formula & case & method & remark & C 1s core ionization energy (relative to the vacuum level of the surface with no adsorbate, calibrated using one experimental peak) [eV] \\
\hline
monoclinic HfO$_2$(-111) hydroxylated to 2.3 bridged and 2.3 terminal OH groups/nm² & C atom (in C16H41HfN4; bonded to 2 H, N and C; C-N 1.47 Å, C-C 1.52 Å; one of 5 alike) of reacted Hf(NEt2)4 (turned into C16H41HfN4 (with H from the slab, on O)), adsorbed at a surface density of 0.57 × 10¹⁴ per cm² & HSE06 ΔSCF on r²SCAN+rVV10 geometries & its lab check passed, but had no case like this; other products may be lower & 290.25 \\